Calculated properties

Calculations on a surface Rh atom (bonded to 9 Rh, and to N and Zr of the adsorbate; 0.2 Å above the adsorbate-free surface's top heavy atom; one of 3 alike) beside intact adsorbed Zr(NMe2)4 on clean (111) surface of rhodium (coverage = 1.01/nm2) with r2SCAN on r2SCAN+rVV10 geometries yield a Rh Bader charge (ground state) of -0.02 e and a Bader charge of Rh with the core hole (hole charge included) of -0.11 e.